Calculated properties

crystal & symmetry & method & formation energy [eV per atom] \\
\hline
Ra$_{2}$VS$_{4}$ & P2$_{1}$/m & r²SCAN+rVV10 & -1.85 \\
MgNiIr$_{4}$Ga$_{2}$ & P4/mmm & DFT-r2SCAN & -0.38 \\
BaMgRhZn$_{2}$ & P4/mmm & DFT-r2SCAN & -0.33 \\
UCe2Li3S6 & C2/m & DFT-r2SCAN & -1.94 \\